First-principles data

| Formula | Case | Theory | Remark | Result |
|---|---|---|---|---|
| amorphous HfO₂ surface with an OH density of 6.7 nm⁻² | trimethylgallium adsorbed on a full inhibitor layer of butanethiol (bound by BuSH + OH* → C4H9S* + H2O; 3.3 per nm²), less one molecule per cell,, at a gas pressure of 10 Pa, in a 1.19 nm² simulation cell | transition-state theory on ωB97M-V//r2SCAN+rVV10 | not checked against measurements; one patch of a glass that a learned potential made; with estimated vibrations | log10 of the equilibrium fractional coverage of the molecular (non-dissociated) precursor state at 250 °C, ignoring its reactions -4.9 |
| clean TiN(100) | reaction [C6H6N]* + GaCl3 → Cl* + [C6H6N]GaCl2 at a full inhibitor layer of aniline (bound by aniline → C6H6N* + ½ H2; 4.5 per nm²), 1.78 nm² periodic slab model | rev-vdW-DF2//r2SCAN+rVV10 | not checked against measurements; an unconfirmed saddle; its electronic state is in doubt | transition-state energy relative to the adsorbed state 1.60 eV |